DFT results

cubic SrF2 [Fm-3m] by MACE-MPA-0 (machine-learned potential) => B_0 64 GPa; vs experimental value: bulk modulus = 70 GPa (fluorite)
YScTi2O6 [P2_1/c, monoclinic] by MACE-MPA-0 (machine-learned potential) => B_0 137 GPa
SnCdZn2O4 [Pm, monoclinic] by MACE-MPA-0 (machine-learned potential) => B_0 68 GPa
NiAuZn2Ge2 [R3m, rhombohedral] by PET-OMat-S (machine-learned potential) => B_0 92 GPa
SrGa2 [P6/mmm, hexagonal] by LDA => B_0 51 GPa
face-centered cubic Rb by PBEsol => B_0 3 GPa; vs experimental value: Rb (phase not stated): bulk modulus = 2.6 GPa (single crystal, 80 K, derived from single-crystal elastic constants)
InAl2P3 [P3m1, trigonal], keeping the InAl2As3 lattice by PBE => B_0 42 GPa
InBP2 [P-4m2, tetragonal] by revPBE => B_0 86 GPa
SnS2 [Fd-3m, cubic] by r2SCAN => B_0 46 GPa; vs experimental value: SnS2 (berndtite, P-3m1): bulk modulus = 29 GPa (single crystal, linear P-V fit to 5 GPa, static compression)
TaNbN [Cm] by MACE-MPA-0 (machine-learned potential) => B_0 277 GPa
In2GaNAs2 [Cm, monoclinic] by PET-OMat-S (machine-learned potential) => B_0 68 GPa
Mo2RhNiAl4 [R-3m, rhombohedral] by MACE-MPA-0 (machine-learned potential) => B_0 176 GPa
HfWB [P3m1, trigonal] by PBEsol => B_0 202 GPa
Hg4S3Se [P3m1], on the lattice of Cd4S3Se by r2SCAN => B_0 63 GPa
Hf4ZrN5 [R-3m] by PET-MAD-S 1.6 (machine-learned potential) => B_0 224 GPa
Cu2ZnZrS4 [I-42m, tetragonal] by PET-OMAD-S (machine-learned potential) => B_0 82 GPa
SiC [Imm2, orthorhombic] by PET-OMat-S (machine-learned potential) => B_0 190 GPa; vs experimental value: SiC (β (cubic), F-43m): bulk modulus = 224 GPa
ordered In0.5Al0.5Sb0.25As0.75 [Pm, monoclinic] by PET-OMat-S (machine-learned potential) => B_0 52 GPa
LaAlInN3 [P3m1, trigonal] by PBEsol => B_0 163 GPa
Mg2CdZn3O6 [P3m1] by PBE => B_0 153 GPa
Ti6CN5 [C2/m, monoclinic] by PET-OMAD-S (machine-learned potential) => B_0 283 GPa
In3P2As [I-4m2, tetragonal] by PBE+D4 => B_0 61 GPa
LaBiAl2O6 [P4/mmm, tetragonal] by SevenNet-0 (machine-learned potential) => B_0 198 GPa
SnSi2Ge3 [Imm2, orthorhombic] by MACE-MPA-0 (machine-learned potential) => B_0 64 GPa
Hg4SSeTe2 [P3m1] by PET-OMAD-S (machine-learned potential) => B_0 45 GPa
ReSSe [R3m] by PBE+D3(BJ) => B_0 56 GPa
C3Si [P-4m2] by PBEsol => B_0 289 GPa
PtPdNi2Ge4 [Pm] by PET-OMat-S (machine-learned potential) => B_0 124 GPa
stishovite (SiO2) [P42/mnm] by PBEsol => B_0 291 GPa; vs experimental value: bulk modulus = 306 GPa (stishovite, adiabatic)
CeLaFe4 [F-43m, cubic] by PET-OMat-S (machine-learned potential) => B_0 73 GPa
CaMgCuS3 [P-62m, hexagonal] by PBEsol => B_0 63 GPa
K2MgSnF6 [C2/m, monoclinic] by PBE => B_0 41 GPa